DFT results

Co$_{2}$PtNi$_{4}$ (Imm2, #44), (010) facet, film thickness 8.7 Å
functional: DFT-r2SCAN
work function: 4.79 eV

MnGeS4 (C2/m)
functional: DFT (LDA)
remark: doubtful: it relaxed to a cell whose proportions differ from the given one's by over 8%
bulk modulus: 57 GPa